First-principles data

HSE06 on r2SCAN geometries predicts that the 24 Zn atoms in underdense amorphous InGaZnO₄ of density 4.75 g/cm³ (defect-free, quenched sample 2) (remark: such values missed their lab check; a learned potential made the glass) has an average absolute nuclear quadrupole coupling constant C_Q of ⁶⁷Zn across all sites of 29.6 MHz, an average absolute nuclear quadrupole coupling constant (C_Q) of ⁶⁷Zn for the 4 sites with 3-fold oxygen coordination of 53.0 MHz and an average absolute nuclear quadrupole coupling constant (C_Q) of ⁶⁷Zn for the 18 sites with 4-fold oxygen coordination of 25.1 MHz. HSE06 on r2SCAN geometries predicts that the 18 Zn atoms in amorphous In-Ga-Zn oxide (In:Ga:Zn = 2:1:1) (defect-free, quenched sample 7) (remark: such values missed their lab check; a learned potential made the glass) has an average absolute nuclear quadrupole coupling constant C_Q of ⁶⁷Zn across all sites of 26.8 MHz, an average absolute nuclear quadrupole coupling constant (C_Q) of ⁶⁷Zn for the 14 sites with 4-fold oxygen coordination of 24.9 MHz and an average absolute nuclear quadrupole coupling constant (C_Q) of ⁶⁷Zn for the 3 sites with 5-fold oxygen coordination of 27.4 MHz. r2SCAN with semicore states predicts that the 14 Zn atoms in amorphous 3:1:1 indium-gallium-zinc oxide (defect-free, quenched sample 3) (remark: such values missed their lab check; a learned potential made the glass) has an average absolute nuclear quadrupole coupling constant C_Q of ⁶⁷Zn across all sites of 26.1 MHz and an average absolute nuclear quadrupole coupling constant (C_Q) of ⁶⁷Zn for the 12 sites with 4-fold oxygen coordination of 25.8 MHz. DFT-r2SCAN gives the 24 Zn atoms in amorphous 1:3:2 indium-gallium-zinc oxide (defect-free, quenched sample 3) (remark: such values missed their lab check; a learned potential made the glass) an average absolute nuclear quadrupole coupling constant C_Q of ⁶⁷Zn across all sites of 22.4 MHz, an average absolute nuclear quadrupole coupling constant (C_Q) of ⁶⁷Zn for the 15 sites with 4-fold oxygen coordination of 21.4 MHz and an average absolute nuclear quadrupole coupling constant (C_Q) of ⁶⁷Zn for the 7 sites with 5-fold oxygen coordination of 17.2 MHz.